Relaxed structures from a DFT study of these cases:
- a Ga vacancy with added 2 H near the interface of Si3N4 on the polar faces of Al0.25Ga0.75N
- a Ga vacancy near the interface of Si3N4 on the polar faces of Al0.25Ga0.75N

They can include metastable forms and reference structures, such as a clean host or a free molecule. Learned potentials proposed many of the starting structures, and made any amorphous part.

A periodic cell (Al20Ga54H23N146Si50, charge -1), relaxed in r2SCAN:
293
Lattice="11.4786 0 0 -0.4415 11.4701 0 -0.3003 -0.2072 23.7841" pbc="T T T"
H 7.261 10.332 0.011
N 10.195 1.201 0.469
N 0.041 6.631 0.533
N 9.172 4.408 0.674
N 6.986 1.981 0.77
N 3.829 2.715 0.832
N 0.749 3.522 0.833
N 6.087 5.026 0.764
N 2.123 8.899 0.827
N 10.559 9.682 0.807
N 4.301 11.08 0.773
N 1.633 0.417 0.921
N 3.1 5.804 0.923
N 8.3 7.37 0.907
N 5.236 8.042 0.897
N 7.464 10.426 0.995
Ga 8.735 2.5 1.246
Ga 10.137 7.86 1.329
Al 9.247 10.967 1.311
Ga 6.532 0.281 1.426
Ga 3.352 0.893 1.44
Al 0.406 1.677 1.352
Ga 5.686 3.187 1.401
Ga 10.949 4.871 1.399
Ga 7.833 5.573 1.444
Al 4.757 6.269 1.447
Ga 1.793 7.05 1.372
Al 0.837 10.19 1.405
Ga 2.578 4.101 1.457
Ga 6.98 8.633 1.529
Ga 3.896 9.331 1.494
N 8.785 2.518 3.246
N 9.224 10.938 3.223
N 0.358 1.755 3.26
N 10.962 4.843 3.304
N 10.101 7.841 3.277
N 0.86 10.078 3.307
N 6.519 0.21 3.366
N 3.485 0.955 3.379
N 5.658 3.32 3.354
N 2.574 4.059 3.4
N 7.821 5.544 3.359
N 4.819 6.329 3.364
N 1.736 7.113 3.356
N 6.939 8.614 3.431
N 3.892 9.322 3.413
Ga 1.678 0.44 3.935
Ga 10.098 1.245 3.934
Ga 6.994 2.014 3.939
Al 3.037 5.832 3.933
Ga 10.552 9.645 3.935
Ga 3.897 2.753 3.993
Ga 0.802 3.517 3.97
Ga 9.2 4.29 3.956
Al 6.084 5.058 3.974
Ga -0.033 6.61 3.991
Ga 8.327 7.345 3.97
Al 5.21 8.08 4.013
Al 2.13 8.859 4.003
Ga 7.447 10.431 3.959
Ga 4.336 11.143 4.041
N 1.687 0.462 5.885
N 10.097 1.235 5.88
N 6.987 1.957 5.905
N 3.893 2.749 5.93
N 0.774 3.543 5.92
N 9.252 4.302 5.901
N 6.102 5.041 5.854
N 2.997 5.844 5.85
N -0.022 6.553 5.92
N 8.318 7.358 5.885
N 5.184 8.131 5.888
N 2.159 8.849 5.889
N 10.534 9.649 5.869
N 7.409 10.454 5.903
N 4.362 11.13 5.989
Al 6.542 0.209 6.534
Ga 8.765 2.501 6.517
Ga 5.667 3.261 6.537
Ga 2.568 4.054 6.528
Al 10.987 4.812 6.531
Ga 7.872 5.566 6.503
Ga 4.771 6.321 6.52
Al 1.714 7.103 6.498
Ga 6.975 8.637 6.502
Al 3.878 9.361 6.538
Ga 9.21 10.911 6.489
Ga 3.438 0.961 6.579
Ga 0.39 1.733 6.563
Ga 10.106 7.868 6.564
Ga 0.818 10.142 6.629
N 6.543 0.209 8.439
N 11.008 4.774 8.424
N 7.808 5.526 8.432
N 1.726 7.102 8.385
N 10.058 7.81 8.424
N 6.944 8.613 8.446
N 3.938 9.318 8.423
N 9.159 10.952 8.437
N 3.444 1.03 8.54
N 0.433 1.7 8.538
N 8.771 2.489 8.46
N 5.638 3.281 8.495
N 2.619 4.013 8.489
N 4.826 6.311 8.479
N 0.935 10.239 8.511
H 9.857 10.237 8.677
Ga 9.209 4.318 9.015
Al 6.106 5.03 9.048
Ga -0.072 6.654 9.004
Ga 8.348 7.353 8.996
Al 5.225 8.086 9.026
Ga 10.117 1.232 9.111
Ga 6.989 1.994 9.087
Al 3.907 2.769 9.104
Ga 0.847 3.519 9.128
Ga 3.008 5.832 9.086
Ga 2.1 8.897 9.104
Ga 7.418 10.383 9.082
Ga 4.3 11.127 9.051
Al 1.729 0.424 9.166
H 10.736 9.983 10.442
N 9.202 4.321 10.948
N 6.136 5.011 10.945
N -0.007 6.659 10.947
N 8.352 7.391 10.922
N 5.225 8.089 10.919
N 3.918 2.784 11.013
N 2.969 5.853 11.042
N 7.453 10.413 11.049
N 4.274 11.055 11.006
N 1.72 0.472 11.137
N 10.081 1.298 11.059
N 7.049 1.982 11.066
N 0.825 3.503 11.139
N 2.189 8.821 11.102
N 10.593 9.811 11.448
Ga 10.976 4.885 11.507
Ga 6.478 0.164 11.578
Al 8.797 2.59 11.569
Ga 5.69 3.245 11.632
Ga 7.872 5.632 11.57
Ga 4.789 6.278 11.552
Ga 10.11 7.911 11.571
Ga 6.996 8.596 11.56
Al 3.94 9.266 11.595
Ga 3.514 0.991 11.687
Al 0.366 1.717 11.662
Al 1.673 7.088 11.67
Ga 2.605 4.073 11.779
Ga 9.107 11.07 11.827
Ga 1.024 10.146 11.947
H 0.216 1.526 13.241
H 3.899 1.182 13.31
N 6.096 -0.025 13.408
N 8.942 2.948 13.382
N 10.798 5.205 13.448
N 8.075 5.773 13.495
N 5.006 6.114 13.456
N 9.994 7.816 13.486
N 6.984 8.286 13.454
N 1.398 7.163 13.554
N 4.067 8.69 13.563
N 5.577 3.158 13.717
N 2.951 4.276 13.66
N 9.014 0.006 13.822
H -0.011 4.537 13.858
Si 9.151 4.57 13.923
H 4.273 9.627 13.948
N 1.617 9.846 13.857
H 6.546 3.394 13.957
Si 8.401 7.417 13.997
Si 5.495 7.62 14.041
Si -0.213 6.847 14.108
Si 4.558 4.658 14.205
H 0.437 2.653 14.29
Si 2.4 8.34 14.325
Si 5.533 1.323 14.386
H 9.313 10.982 14.373
Si 6.941 11.195 14.49
Si 8.81 1.736 14.57
N 0.549 3.384 15.008
N 7.222 1.392 15.123
Si 2.171 3.897 15.118
Si 0.902 10.606 15.132
N 1.516 0.81 15.384
N 10.671 10.645 15.54
N 9.2 4.323 15.595
N 3.366 2.733 15.707
N 8.467 7.862 15.712
N 4.638 0.445 15.765
N 10.078 1.838 15.773
N 5.69 7.654 15.758
N 6.585 10.18 15.793
N 4.708 4.834 15.942
N -0.382 6.795 15.868
Si 10.61 3.459 16.023
N 2.808 8.043 16.019
Si -0.114 0.811 16.135
Si 3.018 1.174 16.147
H 9.04 5.119 16.198
N 1.949 5.25 16.25
Si 7.037 8.591 16.291
Si 9.806 7.587 16.746
Si 4.538 3.342 16.832
Si 4.375 7.927 16.753
N 1.284 10.028 16.771
Si 5.26 10.864 16.774
H 6.404 2.045 16.902
Si 0.497 5.753 17.002
Si 3.445 5.392 17.052
Si -0.369 10.203 17.162
N 4.246 9.572 17.396
N 11.067 4.209 17.466
Si 2.51 9.161 17.459
N 5.693 2.357 17.572
H 6.81 6.047 17.689
N 2.591 1.351 17.795
N 10.297 8.917 17.798
N -0.154 0.321 17.864
N 9.397 6.437 17.941
N 6.853 0.121 18.031
N 4.058 6.697 17.955
N 7.084 8.767 18.008
N 3.495 4.002 18.052
H 2.03 0.617 18.2
N 0.605 6.745 18.443
H 8.746 2.138 18.492
Si 7.926 5.993 18.645
Si 7.369 10.359 18.734
Si 2.667 2.734 18.792
Si 10.057 3.886 18.905
Si 5.917 1.278 19.004
N 9.635 2.206 18.983
N 8.35 4.429 19.192
Si 10.566 6.511 19.224
N 2.107 8.844 19.196
Si 10.355 0.686 19.281
N 8.974 10.671 19.365
Si 10.107 9.295 19.5
Si 6.499 8.126 19.572
Si 4.273 6.277 19.676
N 4.975 -0.058 19.808
N 1.289 3.027 19.818
Si 1.603 7.265 19.797
N 10.924 4.977 19.93
N 3.8 2.308 19.986
N 5.422 4.904 20.017
N 2.563 5.857 20.13
N 7.497 6.862 20.099
N 4.892 7.923 20.127
N 6.394 2.48 20.224
N 9.9 7.769 20.172
N 6.635 9.755 20.172
Si 7.107 4.047 20.293
N 2.138 0.318 20.365
Si 1.716 10.062 20.438
Si 1.119 4.651 20.468
N -0.03 9.888 20.454
Si 4.89 3.372 20.611
Si 3.771 0.745 20.651
Si 4.779 9.74 20.657
Si 1.123 1.597 20.908
N 10.984 0.935 20.998
H -0.389 10.704 20.967
Si 8.693 7.372 21.322
N 0.704 7.367 21.416
H 0.164 8.231 21.375
N 3.137 9.879 21.53
Si 7.259 10.096 21.771
N 8.363 0.285 22.012
N 7.346 4.321 22.031
N 0.77 4.828 22.18
N 9.544 6.028 22.212
N 8.206 8.749 22.168
N 4.07 0.944 22.328
N 4.506 3.648 22.267
N 5.528 10.151 22.259
H 7.563 0.824 22.364
Si 9.803 1.257 22.38
N 1.666 2.299 22.39
N 10.106 3.037 22.373
H 5.473 6.139 22.39
Si -0.164 6.242 22.505
Si 8.955 4.404 22.688
Si 5.763 4.75 22.799
Si 4.047 10.83 22.813
Si 3.421 2.414 22.899
Si 0.368 3.35 22.897
H 1.901 8.671 23.591
H 10.205 9.452 23.567
H 7.943 7.316 23.68
H 4.959 7.891 23.66

A periodic cell (Al20Ga54H23N146Si50, charge -1), relaxed in r2SCAN:
293
Lattice="11.4786 0 0 -0.4415 11.4701 0 -0.3003 -0.2072 23.7841" pbc="T T T"
H 7.265 10.326 0.01
N 10.197 1.198 0.467
N 0.042 6.628 0.535
N 9.173 4.405 0.675
N 6.989 1.977 0.768
N 3.831 2.712 0.832
N 0.75 3.518 0.833
N 6.089 5.023 0.765
N 2.125 8.896 0.827
N 10.562 9.678 0.808
N 4.303 11.078 0.773
N 1.635 0.414 0.92
N 3.103 5.801 0.925
N 8.303 7.367 0.911
N 5.24 8.039 0.898
N 7.466 10.423 0.994
Ga 8.737 2.494 1.248
Ga 10.14 7.858 1.331
Al 9.249 10.964 1.311
Ga 6.535 0.278 1.428
Ga 3.353 0.89 1.44
Al 0.407 1.673 1.353
Ga 5.689 3.182 1.402
Ga 10.951 4.866 1.399
Ga 7.835 5.569 1.444
Al 4.761 6.267 1.447
Ga 1.796 7.046 1.369
Al 0.839 10.187 1.405
Ga 2.58 4.097 1.458
Ga 6.983 8.632 1.532
Ga 3.899 9.329 1.493
N 8.789 2.509 3.247
N 9.227 10.934 3.219
N 0.359 1.748 3.26
N 10.964 4.836 3.304
N 10.103 7.838 3.283
N 0.862 10.074 3.307
N 6.525 0.205 3.366
N 3.488 0.95 3.378
N 5.662 3.315 3.354
N 2.576 4.054 3.4
N 7.823 5.538 3.36
N 4.823 6.324 3.364
N 1.74 7.109 3.357
N 6.943 8.61 3.433
N 3.896 9.319 3.411
Ga 1.682 0.437 3.937
Ga 10.1 1.233 3.948
Ga 6.999 2.007 3.943
Al 3.042 5.826 3.93
Ga 10.551 9.654 3.937
Ga 3.901 2.747 3.994
Ga 0.805 3.507 3.97
Ga 9.202 4.279 3.954
Al 6.085 5.051 3.974
Ga -0.026 6.601 3.978
Ga 8.324 7.339 3.962
Al 5.214 8.078 4.012
Al 2.134 8.857 4
Ga 7.458 10.431 3.974
Ga 4.342 11.141 4.042
N 3.002 5.839 5.848
N 1.689 0.457 5.887
N 10.101 1.221 5.884
N 6.99 1.952 5.907
N 3.896 2.745 5.931
N 0.778 3.537 5.92
N 9.255 4.294 5.899
N 6.106 5.037 5.856
N -0.02 6.544 5.919
N 8.322 7.35 5.887
N 5.19 8.126 5.887
N 2.166 8.843 5.885
N 10.537 9.645 5.872
N 7.417 10.449 5.907
N 4.364 11.127 5.987
Al 6.549 0.202 6.544
Ga 8.773 2.482 6.529
Ga 5.67 3.252 6.539
Ga 2.571 4.047 6.527
Al 10.988 4.796 6.519
Ga 7.874 5.552 6.493
Ga 4.777 6.321 6.519
Al 1.726 7.1 6.489
Ga 10.112 7.862 6.46
Ga 6.976 8.648 6.502
Al 3.884 9.361 6.535
Ga 3.439 0.956 6.581
Ga 0.383 1.722 6.57
Ga 0.823 10.14 6.628
Ga 9.216 10.903 6.604
N 6.512 0.218 8.444
N 11.001 4.796 8.417
N 7.83 5.557 8.43
N 1.74 7.099 8.379
N 10.079 7.801 8.388
N 6.946 8.627 8.445
N 3.947 9.32 8.42
N 3.427 1.029 8.539
N 0.42 1.702 8.54
N 8.766 2.515 8.466
N 5.638 3.292 8.495
N 2.615 4.015 8.488
N 4.835 6.317 8.477
N 0.944 10.21 8.509
N 9.159 10.936 8.48
H 10.29 8.77 8.659
Ga 9.206 4.312 9.022
Al 6.114 5.036 9.045
Ga -0.009 6.603 9.017
Ga 8.293 7.365 9.005
Al 5.231 8.098 9.027
Ga 10.09 1.163 9.1
Ga 6.992 1.991 9.083
Al 3.904 2.767 9.101
Ga 0.842 3.506 9.124
Ga 3.026 5.825 9.085
Ga 2.129 8.898 9.106
Ga 7.468 10.425 9.074
Ga 4.295 11.136 9.052
Al 1.708 0.413 9.159
H 10.672 10.036 10.424
N 6.142 5.021 10.941
N -0.011 6.671 10.943
N 8.363 7.408 10.916
N 5.226 8.094 10.92
N 3.915 2.789 11.01
N 9.202 4.332 10.952
N 2.97 5.856 11.04
N 4.263 11.059 11.009
N 1.711 0.475 11.13
N 10.075 1.309 11.065
N 7.045 1.99 11.066
N 0.822 3.513 11.133
N 2.192 8.821 11.102
N 7.437 10.423 11.059
N 10.583 9.82 11.43
Ga 10.974 4.887 11.514
Ga 6.469 0.171 11.577
Al 8.795 2.593 11.566
Ga 5.689 3.25 11.627
Ga 7.875 5.641 11.572
Ga 4.791 6.284 11.552
Ga 10.111 7.928 11.594
Ga 6.994 8.615 11.562
Al 3.941 9.274 11.598
Ga 3.503 0.993 11.684
Al 0.355 1.722 11.654
Al 1.679 7.093 11.673
Ga 2.604 4.074 11.777
Ga 9.093 11.082 11.812
Ga 1.014 10.15 11.93
H 0.23 1.546 13.237
H 3.89 1.189 13.308
N 6.087 -0.019 13.41
N 8.936 2.956 13.383
N 10.798 5.211 13.449
N 8.078 5.782 13.493
N 5.005 6.118 13.455
N 9.996 7.822 13.494
N 6.984 8.287 13.453
N 1.397 7.166 13.553
N 4.066 8.695 13.564
N 5.573 3.165 13.713
N 2.948 4.281 13.659
N 9.006 0.016 13.824
H -0.012 4.542 13.861
Si 9.149 4.575 13.925
H 4.273 9.633 13.948
N 1.608 9.848 13.85
H 6.542 3.397 13.954
Si 8.399 7.423 14.002
Si 5.493 7.623 14.041
Si -0.211 6.85 14.114
Si 4.555 4.661 14.203
H 0.434 2.659 14.286
Si 2.397 8.347 14.323
Si 5.525 1.328 14.386
H 9.306 10.989 14.369
Si 6.935 11.203 14.49
Si 8.804 1.741 14.57
N 0.545 3.389 15.007
N 7.214 1.401 15.123
Si 2.168 3.9 15.117
Si 0.897 10.609 15.128
N 1.511 0.813 15.383
N 10.667 10.647 15.54
N 9.199 4.331 15.596
N 3.363 2.736 15.706
N 8.466 7.867 15.714
N 4.632 0.448 15.766
N 10.073 1.843 15.774
N 5.689 7.657 15.758
N 6.58 10.185 15.791
N 4.705 4.836 15.941
N -0.383 6.798 15.87
Si 10.607 3.462 16.023
N 2.806 8.046 16.017
Si -0.119 0.814 16.134
Si 3.012 1.177 16.147
H 9.041 5.127 16.2
N 1.947 5.253 16.249
Si 7.034 8.596 16.291
Si 9.804 7.591 16.748
Si 4.535 3.344 16.831
Si 4.372 7.929 16.753
N 1.282 10.03 16.769
Si 5.256 10.867 16.773
H 6.4 2.047 16.899
Si 0.496 5.754 17.004
Si 3.443 5.394 17.051
Si -0.371 10.206 17.161
N 4.244 9.574 17.396
N 11.065 4.212 17.467
Si 2.508 9.164 17.458
N 5.69 2.359 17.571
H 6.809 6.049 17.688
N 2.586 1.354 17.795
N 10.297 8.92 17.799
N -0.157 0.323 17.864
N 9.396 6.439 17.942
N 6.851 0.123 18.03
N 4.055 6.699 17.954
N 7.083 8.769 18.008
N 3.493 4.004 18.052
H 2.022 0.621 18.198
N 0.604 6.746 18.444
H 8.745 2.139 18.493
Si 7.925 5.995 18.645
Si 7.367 10.362 18.734
Si 2.665 2.737 18.792
Si 10.056 3.888 18.905
Si 5.915 1.28 19.003
N 9.633 2.208 18.985
N 8.349 4.431 19.192
Si 10.565 6.513 19.225
N 2.105 8.846 19.195
Si 10.354 0.688 19.282
N 8.973 10.672 19.366
Si 10.106 9.297 19.501
Si 6.498 8.128 19.571
Si 4.271 6.279 19.675
N 4.974 -0.057 19.807
N 1.287 3.028 19.819
Si 1.602 7.266 19.797
N 10.923 4.978 19.931
N 3.799 2.31 19.986
N 5.421 4.906 20.017
N 2.562 5.859 20.13
N 7.495 6.863 20.099
N 4.891 7.925 20.126
N 6.393 2.481 20.224
N 9.899 7.771 20.173
N 6.634 9.757 20.172
Si 7.106 4.048 20.292
N 2.138 0.319 20.365
Si 1.715 10.064 20.438
Si 1.118 4.653 20.469
N -0.031 9.889 20.456
Si 4.889 3.374 20.611
Si 3.77 0.746 20.65
Si 4.779 9.742 20.656
Si 1.123 1.597 20.908
N 10.983 0.936 20.998
H -0.39 10.705 20.969
Si 8.692 7.373 21.323
N 0.703 7.367 21.417
H 0.163 8.232 21.377
N 3.136 9.879 21.53
Si 7.257 10.097 21.771
N 8.363 0.286 22.012
N 7.346 4.321 22.031
N 0.77 4.828 22.181
N 9.543 6.029 22.214
N 8.203 8.749 22.169
N 4.071 0.943 22.328
N 4.506 3.648 22.267
N 5.527 10.151 22.258
H 7.563 0.824 22.369
Si 9.804 1.256 22.38
N 1.667 2.299 22.39
N 10.107 3.036 22.374
H 5.474 6.138 22.392
Si -0.165 6.241 22.505
Si 8.956 4.403 22.688
Si 5.763 4.748 22.8
Si 4.047 10.83 22.812
Si 3.421 2.413 22.899
Si 0.369 3.349 22.898
H 1.903 8.669 23.591
H 10.208 9.447 23.568
H 7.946 7.313 23.684
H 4.964 7.888 23.661

A periodic cell (Al20Ga54H23N146Si50, charge -1), relaxed in r2SCAN:
293
Lattice="11.4786 0 0 -0.4415 11.4701 0 -0.3003 -0.2072 23.7841" pbc="T T T"
H 7.26 10.335 0.014
N 10.196 1.202 0.474
N 0.041 6.631 0.539
N 9.173 4.408 0.678
N 6.988 1.983 0.776
N 3.83 2.716 0.836
N 0.749 3.521 0.838
N 6.089 5.027 0.767
N 2.124 8.899 0.831
N 10.561 9.682 0.812
N 4.302 11.082 0.777
N 1.634 0.417 0.936
N 3.102 5.804 0.93
N 8.301 7.371 0.91
N 5.239 8.042 0.898
N 7.464 10.428 0.998
Ga 8.738 2.5 1.246
Ga 10.138 7.858 1.327
Al 9.247 10.969 1.309
Ga 6.533 0.283 1.426
Ga 3.356 0.895 1.438
Al 0.404 1.679 1.355
Ga 5.687 3.19 1.4
Ga 10.95 4.871 1.4
Ga 7.834 5.573 1.444
Al 4.76 6.269 1.447
Ga 1.793 7.048 1.37
Al 0.838 10.189 1.408
Ga 2.578 4.1 1.458
Ga 6.982 8.634 1.529
Ga 3.9 9.331 1.491
N 8.787 2.517 3.25
N 9.224 10.938 3.224
N 0.357 1.755 3.266
N 10.963 4.843 3.306
N 10.101 7.84 3.279
N 0.861 10.076 3.315
N 6.522 0.211 3.367
N 3.488 0.956 3.381
N 5.66 3.322 3.355
N 2.574 4.058 3.402
N 7.822 5.545 3.36
N 4.822 6.329 3.366
N 1.739 7.112 3.358
N 6.941 8.615 3.432
N 3.897 9.322 3.413
Ga 1.681 0.445 3.922
Ga 10.096 1.244 3.939
Ga 6.996 2.016 3.938
Al 3.04 5.83 3.931
Ga 10.545 9.644 3.926
Ga 3.9 2.755 3.993
Ga 0.802 3.519 3.971
Ga 9.201 4.29 3.958
Al 6.086 5.058 3.977
Ga -0.031 6.608 3.989
Ga 8.327 7.344 3.969
Al 5.215 8.079 4.012
Al 2.138 8.853 3.991
Ga 7.448 10.432 3.961
Ga 4.34 11.145 4.035
N 1.692 0.459 5.889
N 10.095 1.229 5.887
N 6.987 1.96 5.904
N 3.894 2.75 5.931
N 0.774 3.54 5.922
N 9.253 4.304 5.902
N 6.104 5.043 5.857
N 3 5.843 5.85
N -0.018 6.551 5.918
N 8.32 7.36 5.885
N 5.189 8.13 5.888
N 2.168 8.85 5.887
N 10.534 9.648 5.871
N 7.412 10.456 5.906
N 4.365 11.13 5.984
Al 6.544 0.215 6.534
Ga 8.764 2.504 6.522
Ga 5.669 3.264 6.542
Ga 2.567 4.052 6.531
Al 10.986 4.81 6.535
Ga 7.873 5.569 6.511
Ga 4.774 6.321 6.526
Al 1.717 7.094 6.497
Ga 6.979 8.639 6.509
Al 3.895 9.363 6.529
Ga 0.828 10.136 6.527
Ga 9.206 10.909 6.508
Ga 3.449 0.965 6.572
Ga 0.383 1.734 6.566
Ga 10.105 7.856 6.558
N 6.524 0.226 8.435
N 11.003 4.779 8.424
N 7.812 5.546 8.437
N 1.729 7.099 8.383
N 10.083 7.842 8.419
N 6.944 8.625 8.447
N 3.937 9.332 8.417
N 9.129 10.97 8.449
N 3.42 1.006 8.532
N 0.42 1.692 8.535
N 8.762 2.501 8.459
N 5.628 3.286 8.497
N 2.612 4.006 8.489
N 4.823 6.317 8.481
N 0.947 10.207 8.492
H 9.738 10.232 8.813
H 0.064 9.829 8.851
Ga 9.203 4.326 9.03
Ga -0.077 6.652 9.027
Ga 8.365 7.378 9.015
Al 5.233 8.089 9.039
Ga 10.096 1.245 9.136
Ga 6.984 2.005 9.1
Al 3.9 2.762 9.112
Ga 0.837 3.524 9.141
Al 6.108 5.038 9.058
Ga 3.011 5.819 9.098
Ga 2.188 8.835 9.138
Ga 7.386 10.402 9.101
Ga 4.306 11.139 9.076
Al 1.721 0.472 9.204
N 6.133 5.018 10.95
N 8.357 7.405 10.931
N 5.215 8.101 10.926
N 3.91 2.783 11.011
N 9.195 4.325 10.956
N 2.965 5.857 11.046
N -0.017 6.672 10.955
N 4.273 11.062 11.017
N 1.71 0.489 11.119
N 10.072 1.32 11.064
N 7.041 1.993 11.07
N 0.818 3.514 11.137
N 2.184 8.828 11.098
N 7.443 10.427 11.052
N 10.585 9.831 11.439
Ga 10.965 4.902 11.519
Ga 6.483 0.174 11.602
Al 8.79 2.592 11.588
Ga 5.679 3.25 11.636
Ga 7.875 5.648 11.58
Ga 4.786 6.286 11.561
Ga 10.122 8.003 11.582
Ga 7 8.609 11.57
Al 3.93 9.28 11.624
Ga 3.494 0.987 11.717
Al 0.354 1.725 11.666
Al 1.662 7.093 11.682
Ga 2.599 4.074 11.785
Ga 9.181 11.02 11.765
Ga 0.91 10.139 11.901
H 0.23 1.552 13.246
H 3.813 1.166 13.31
N 6.088 0 13.429
N 8.931 2.948 13.399
N 10.794 5.194 13.457
N 8.059 5.765 13.505
N 5 6.117 13.462
N 9.987 7.786 13.503
N 6.982 8.283 13.461
N 1.397 7.16 13.561
N 4.067 8.694 13.573
N 5.572 3.159 13.725
N 2.949 4.275 13.666
N 8.996 0.027 13.838
H -0.018 4.521 13.861
Si 9.143 4.569 13.936
N 1.625 9.848 13.855
H 6.544 3.402 13.953
Si 8.4 7.409 14.005
Si 5.493 7.622 14.048
H 4.268 9.629 13.965
Si -0.218 6.839 14.114
Si 4.554 4.661 14.212
H 0.438 2.655 14.3
Si 2.389 8.349 14.33
Si 5.563 1.341 14.428
H 9.303 10.985 14.351
Si 6.944 11.201 14.503
Si 8.814 1.728 14.581
N 0.55 3.384 15.021
Si 2.17 3.897 15.126
Si 0.904 10.604 15.127
N 7.222 1.403 15.154
N 1.516 0.81 15.389
N 10.673 10.644 15.546
N 9.201 4.329 15.609
N 3.368 2.736 15.716
N 8.462 7.857 15.723
N 4.641 0.455 15.78
N 10.079 1.841 15.787
N 5.688 7.654 15.765
N 6.579 10.18 15.8
N 4.707 4.836 15.95
N -0.38 6.791 15.879
Si 10.611 3.46 16.033
N 2.807 8.041 16.027
Si -0.113 0.808 16.137
Si 3.015 1.175 16.152
H 9.047 5.127 16.209
N 1.95 5.25 16.259
Si 7.035 8.591 16.297
Si 9.807 7.586 16.749
Si 4.538 3.344 16.842
Si 4.373 7.928 16.759
N 1.288 10.033 16.778
Si 5.258 10.863 16.782
H 6.409 2.053 16.914
Si 0.499 5.753 17.009
Si 3.445 5.394 17.058
Si -0.366 10.202 17.164
N 4.246 9.573 17.405
N 11.069 4.21 17.478
Si 2.51 9.163 17.462
N 5.696 2.364 17.584
H 6.809 6.048 17.697
N 2.588 1.353 17.802
N 10.301 8.916 17.803
N -0.153 0.319 17.871
N 9.398 6.439 17.949
N 6.855 0.122 18.04
N 4.059 6.698 17.963
N 7.083 8.767 18.015
N 3.496 4.005 18.062
H 2.016 0.623 18.198
H 8.755 2.137 18.485
N 0.607 6.743 18.454
Si 7.928 5.994 18.651
Si 7.37 10.359 18.74
Si 2.666 2.736 18.797
Si 10.059 3.887 18.912
Si 5.922 1.279 19.01
N 9.634 2.206 18.994
N 8.351 4.43 19.2
Si 10.566 6.512 19.23
N 2.109 8.845 19.204
Si 10.356 0.685 19.283
N 8.975 10.669 19.373
Si 10.11 9.295 19.503
Si 6.499 8.126 19.576
Si 4.273 6.278 19.682
N 4.977 -0.056 19.816
N 1.287 3.028 19.826
Si 1.605 7.266 19.804
N 10.923 4.978 19.941
N 3.795 2.312 19.996
N 5.424 4.905 20.027
N 2.564 5.858 20.14
N 7.497 6.863 20.107
N 4.893 7.924 20.136
N 6.393 2.48 20.234
N 9.902 7.771 20.18
N 6.636 9.755 20.179
Si 7.106 4.048 20.296
N 2.139 0.318 20.373
Si 1.717 10.062 20.442
Si 1.119 4.653 20.473
N -0.029 9.888 20.463
Si 4.89 3.373 20.616
Si 3.771 0.747 20.655
Si 4.781 9.74 20.662
Si 1.124 1.597 20.912
N 10.984 0.936 21.004
H -0.389 10.704 20.976
Si 8.694 7.374 21.326
N 0.706 7.369 21.426
H 0.166 8.234 21.384
N 3.138 9.878 21.538
Si 7.26 10.095 21.775
N 8.365 0.285 22.018
N 7.347 4.322 22.037
N 0.772 4.829 22.187
N 9.544 6.03 22.22
N 8.206 8.748 22.179
N 4.07 0.945 22.334
N 4.507 3.65 22.273
N 5.53 10.152 22.266
H 7.563 0.826 22.363
Si 9.805 1.258 22.378
N 1.666 2.298 22.398
N 10.106 3.037 22.38
H 5.474 6.143 22.396
Si -0.164 6.242 22.506
Si 8.956 4.406 22.69
Si 5.764 4.752 22.799
Si 4.048 10.831 22.814
Si 3.421 2.415 22.9
Si 0.368 3.35 22.9
H 1.9 8.673 23.594
H 10.208 9.453 23.572
H 7.944 7.32 23.683
H 4.962 7.89 23.661
